Simulation summary

formula	case	theory	remark	mean internuclear distance r of the bonds taking part in the stretch [Å]	k_∥ (Cartesian, interatomic, along the bond) [eV/Å²]	relative weight of the specified vibration in the band [%]
α-cristobalite SiO2(101) with 4.9 single silanols per nm²	band of the Si-O stretch of O bonded to Mo and Si (one mode per cell) at the reacting site after the step O-H* + Mo(NtBu)2(NMe2)2 → O-Mo(NtBu)2(NMe2)* + HNMe2, 1.6 nm² cell	r2SCAN+rVV10	the product may have lower forms	1.598	26.8	38